Computed values

## a-InGaZnO$_{4}$ (cooling rate 270 K/ps), Zn atom (bonded to 3 O; to 4 O without the defect; 2.35 Å from the defect) at an O vacancy holding one H (charge +1; as H on metal; the missing O was bonded to 2 In, 1 Ga and 1 Zn; nearest metals Ga at 1.8 Å, In at 2.2 Å, In at 2.3 Å, Zn at 2.4 Å and In at 3.6 Å)
LAK on r²SCAN geometries results
remark: such values missed their lab check; a learned potential made the glass
⁶⁷Zn C_Q: 48.0 MHz